DFT results

According to DFT-LDA, a sheet of cupric oxide (remark: doubtful: a missing or small moment may come from starting with too little spin, or none) has a WF of 5.47 eV.
According to DFT (PBE), a sheet of SnGeSb$_{4}$Se$_{8}$ (remark: doubtful) has a WF of 5.58 eV.
At the DFT (PBEsol) level, a sheet of HfSTe (+2.4% biaxial strain in its plane) shows a WF of 4.68 eV.
According to RPBE+SOC, a sheet of TaSnTe4 (+2% biaxial strain in its plane) has a WF of 4.86 eV.
According to DFT (PBE), a sheet of HgSnTeSe (in-plane uniaxial ε = -1.5%, ⊥ shortest lattice translation) (remark: doubtful) has a WF of 4.56 eV.
According to DFT (PBE), a sheet of TiWTe$_{4}$ (remark: doubtful) has a WF of 4.91 eV.
At the DFT (PBE) level, a sheet of MoSeTe shows a WF of 4.70 eV.
According to r2SCAN meta-GGA, a sheet of ZrTi$_{2}$Se$_{6}$ has a WF of 5.39 eV.
According to HSE06 hybrid DFT, a sheet of carbon (biaxial in-plane strain ε = +2%) (remark: doubtful) has a WF of 4.44 eV.
At the DFT (PBEsol) level, a sheet of HgGeSe3 (remark: doubtful) shows a WF of 5.87 eV.
According to DFT-LDA, a free-standing 2D crystal of ordered MoS0.25Se0.25Te1.5 (remark: doubtful) has a WF of 4.97 eV.
According to optB86b-vdW, a sheet of MoHfS$_{4}$ has a WF of 5.69 eV.
At the HSE03 level, a sheet of SnHfSe$_{2}$Te$_{2}$ (remark: doubtful: this k-mesh is coarse for a metal) shows a WF of 5.51 eV.
At the DFT (PBE) level, a sheet of WSO6 (remark: doubtful) shows a WF of 8.52 eV.
At the DFT (PBEsol) level, a sheet of SnHfS$_{2}$Se$_{2}$ (biaxial in-plane strain ε = -0.8%) shows a WF of 6.05 eV.
According to DFT (PBEsol), a sheet of VSe2 has a WF of 5.07 eV.
At the DFT (PBEsol) level, a sheet of ReMoS$_{2}$Se$_{2}$ (biaxial in-plane strain ε = -0.8%) (remark: doubtful) shows a WF of 4.38 eV.
At the DFT (PBEsol) level, a sheet of ReMo$_{2}$S$_{5}$Se (remark: doubtful) shows a WF of 3.98 eV.
At the DFT (PBEsol) level, a sheet of ZrSnSe$_{2}$Te$_{2}$ (biaxial in-plane strain ε = +1.2%) shows a WF of 5.72 eV.
At the DFT (PBE) level, a sheet of cerium tritelluride (biaxial in-plane strain ε = +1%) shows a WF of 4.65 eV.
According to DFT (PBEsol), a sheet of MoSSe (remark: doubtful) has a WF of 4.48 eV.
At the WC level, a sheet of vanadium disulfide (constrained to the TaS$_{2}$ lattice) (remark: doubtful) shows a WF of 6.05 eV.
At the DFT (PBE) level, a sheet of nickel(II) telluride (remark: doubtful) shows a WF of 4.47 eV.
According to HSE06 hybrid DFT, a sheet of SnSeTe (remark: doubtful: this k-mesh is coarse for a metal) has a WF of 5.44 eV.